Simulation summary

Task: estimate the HSE06-D3(BJ)//r2SCAN+rVV10 with a CCSD(T) cluster correction result for the etch step (*O)3Si(OH) + H2O(g) + H2O(g) → (*O)2Si(OH)2 + *OH + H2O(g) (H2O breaking the Si-O back bond, with a second H2O as the proton's relay) on α-cristobalite SiO2(101) with 4.9 NH2 per nm² (1.63 nm² slab model) (remark: not checked against measurements; the surface is metastable, as it has a lower form).
Answer: co-adsorption energy of both molecules before reaction (negative if bound) -1.09 eV, reaction energy (from the separated reactants to the separated products) 0.61 eV and reaction energy (from the separated reactants to the adsorbed products, before desorption) 0.27 eV